Computed values

| crystal | case | method | remark | stable charge state at the Si VBM [e] | defect charge state with the Fermi level at the Si conduction band edge [e] |
|---|---|---|---|---|---|
| interstitial H near the interface of Hf0.5Zr0.5O2/SiO2 on Si(001) | 3.1 Å into the amorphous Hf0.5Zr0.5O2 from interface 2, the first interface of SiO2 with Hf0.5Zr0.5O2, bonded to 1 O at charge +1, bonded to 2 Hf + 1 Zr at charge -1 | r2SCAN | one site in one model; shallow levels aren't counted | 1 | -1 |
| H at an O vacancy near the interface of a HfO<sub>2</sub>/SiO<sub>2</sub> stack on Si(001) | 0.1 Å into the amorphous SiO2 from interface 1, the upper (001) face of Si against SiO2 | HSE06 | one site in one model; shallow levels aren't counted | 1 | -1 |
| silicon vacancy close to the Si(001)/Si<sub>2</sub>N<sub>2</sub>O interface | 0.9 Å into the Si from interface 2, at a site bonded to 1 N + 1 O + 2 Si | r2SCAN | one site in one model; shallow levels aren't counted; the carrier is trapped on other atoms nearby; a broken-symmetry spin state | 0.00 | -1 |
| H interstitial near the HfO<sub>2</sub>–Si(001) interface | 0.1 Å into the amorphous HfO2 from interface 2, the lower (001) face of Si against HfO2, bonded to 2 Si at charge +1, bonded to 1 Si at charge -1 | HSE06 | one site in one model; shallow levels aren't counted | 1 | -1 |